Formula & Symmetry & Case & Method & Remark & Result \\
\hline
ScBi2S4Br & C2/m & Te substituting for Br, 1 in 6 & SCAN+rVV10 & doubtful & calculated largest gap near E$_{F}$ 1.222 eV \\
Sn$_{9}$Y$_{2}$Mg & P4/mmm & - & r2SCAN & - & a 4.668 Å; lattice parameter c 14.18 Å \\
SnNi$_{2}$Zr$_{2}$ & P4$_{2}$/mnm & - & PBEsol+DMFT & - & highest long-lived on-site d-electron moment in the paramagnetic (PM) phase 0.041 Bohr magnetons; largest instantaneous d-shell moment m$_{inst}$ 1.030 Bohr magnetons; mass enhancement m*/m 1.093 \\
AlTa$_{2}$HfC$_{2}$ & P6$_{3}$/mmc & - & MACE-MPA-0 (machine-learned potential) & - & heat of formation -0.7 eV atom⁻¹ \\
MgRb$_{2}$CsBr$_{5}$(100) slab & Immm & 5.2 Å thick film & PBEsol & - & calculated smallest valence-to-conduction band gap at the same k-point 3.784 eV \\
ordered Rb$_{0.5}$K$_{0.5}$CaSb & P4mm & Ba$_\text{Rb}$ defect, 1 in every 4 substituted & SevenNet-l3i5 (machine-learned potential) & - & energy of substitution -0.7 eV \\
Ag$_{4}$Pd$_{5}$Mg(110) slab & P4/mmm & 4.5 Å thick film & HSE06 & - & calculated band gap E$_{g}$ 0.0 eV \\
Zn$_{3}$Ta(10$\bar{1}$0) slab & P6$_{3}$/mmc & 11.9 Å thick film & r²SCAN+SOC & - & density of states N(E) averaged over approximately E$_{F}$ ± 0.2 eV 0.417 states/eV per atom \\
Al$_{3}$Co & P4$_{2}$/mnm & v$_\text{Co}^{0}$ defect, 32-atom cell, Al-rich growth conditions & r2SCAN & - & formation enthalpy 0.5 eV \\
HfZr4Zn & P4/mmm & (110) surface, 8.9 Å film & optB88-vdW & - & density of states N(E) averaged over approximately E$_{F}$ ± 0.2 eV 1.470 states/eV per atom \\
ordered Ta$_{0.5}$Nb$_{0.5}$W$_{0.5}$Mo$_{0.5}$ & F$\bar{4}$3m & - & rMS-RPBEl & - & density of states N(E) averaged over approximately E$_{F}$ ± 0.2 eV 0.627 states/eV per atom; avg. Fermi velocity v$_{F}$ 7.528 10⁵ m/s \\
NiCoCeLaN & Imma & - & SevenNet-l3i5 (machine-learned potential) & - & shear sound speed (polycrystalline) 2.000 km s⁻¹; Debye temperature (elastic) 255.0 K \\
BiMgBaH(11$\bar{2}$0) slab & P3m1 & 4.8 Å thick film & PBEsol & - & electron affinity 2.8 eV \\
MgYSc2Cu4 & R-3m & neutral Sc vacancy, 32-atom cell & PBEsol & - & average outward breathing displacement of the defect's nearest neighbours -0.077 Å; max. displacement of host atoms 0.674 Å \\
Sc$_{4}$SbTe$_{3}$ & Cmmm & Sc$_\text{i}^{0}$ defect, simulation box of 32 atoms & HSE06 & - & density of states N(E) averaged over approximately E$_{F}$ ± 0.4 eV 0.527 states/eV per atom \\
AgLi$_{2}$AsS$_{4}$ & I$\bar{4}$2m & - & r²SCAN+rVV10 & - & harmonic average of the effective mass of holes over crystal directions 1.238 m₀ \\
Ti3NiPt3Bi4 & Cm & - & SevenNet-0+D3(BJ) (machine-learned potential) & - & atomic volume 22 A^3/atom \\
Ga$_{3}$ZnSr & Fmm2 & - & LDA & - & calculated band gap E$_{g}$ 0.0 eV \\
MgBa$_{5}$(110) slab & P4/mmm & 12.3 Å thick film & r2SCAN & - & work function φ 2.3 eV \\
Y$_{4}$AsSe$_{3}$ & Pm$\bar{3}$m & As$_\text{i}^{0}$ defect, simulation box of 32 atoms & r2SCAN & - & density of states N(E) averaged over approximately E$_{F}$ ± 0.4 eV 0.365 states/eV per atom \\
In$_{2}$IrLa & Cmcm & - & r²SCAN+SOC & doubtful: it includes the strain energy of another functional's geometry & heat of formation -0.7 eV atom⁻¹ \\
CsGaH4 & Pnma & neutral Ga vacancy, 48-atom cell & r2SCAN & - & average outward breathing displacement of the defect's nearest neighbours -0.532 Å; max. displacement of host atoms 2.751 Å \\
CoRhSrSi$_{2}$ & I$\bar{4}$m2 & Sn$_\text{Si}$ defect, 1 in every 10 substituted & HSE06 & - & energy of substitution 1.0 eV \\
TlYP$_{2}$Se$_{6}$ & P2$_{1}$ & v$_\text{Se}^{0}$ defect (site 2 of 6), 40-atom supercell, elemental reference states & HSE06 & doubtful: it includes the strain energy of another functional's geometry & formation enthalpy 0.8 eV \\
Co2Pt & C2/m & (100) surface, 15.4 Å film & PBEsol & - & calculated band gap E$_{g}$ 0.0 eV \\
Pb$_{3}$ZnLa$_{5}$ & P6$_{3}$/mcm & - & SG4 & - & density of states N(E) averaged over approximately E$_{F}$ ± 0.4 eV 1.137 states/eV per atom \\
SnGaMg$_{14}$ & P$\bar{6}$m2 & Sn$_\text{Mg}^{0}$ defect (next to 1 Ga, 10 Mg and 1 Sn), simulation box of 32 atoms & HSE06 & - & density of states N(E) averaged over approximately E$_{F}$ ± 0.4 eV 0.359 states/eV per atom \\
ZnLaC & C2/m & Ni$_\text{Zn}$ defect, 1 in every 8 substituted & HSEsol & - & density of states N(E) averaged over approximately E$_{F}$ ± 0.4 eV 0.570 states/eV per atom \\
In4Ga2P5As & Cm & neutral P vacancy (site 3 of 5), 36-atom cell & r2SCAN & - & average outward breathing displacement of the defect's nearest neighbours -0.284 Å; max. displacement of host atoms 0.595 Å \\
In$_{6}$Ag$_{3}$Au$_{3}$NiCu$_{2}$ & R3 & - & r2SCAN & - & ΔH$_{mix}$ relative to NiAuAgIn$_{2}$ (P3m1) and CuAuAgIn$_{2}$ (P3m1) -2.926 meV/atom \\
Fe$_{11}$Si$_{5}$ & Pm$\bar{3}$m & Bi$_\text{Si}$ defect (site 3 of 3), doped with 20% bismuth & PBEsol & - & density of states N(E) averaged over approximately E$_{F}$ ± 0.4 eV 0.849 states/eV per atom; spin polarization near E$_{F}$ 18.91 %; total spin moment per cell 13.99 Bohr magnetons; maximum spin magnetic moment on a single atom 2.713 Bohr magnetons \\
GeBiGaTe$_{4}$ & C2/m & - & r²SCAN+SOC & - & density of states N(E) averaged over approximately E$_{F}$ ± 0.4 eV 0.328 states/eV per atom \\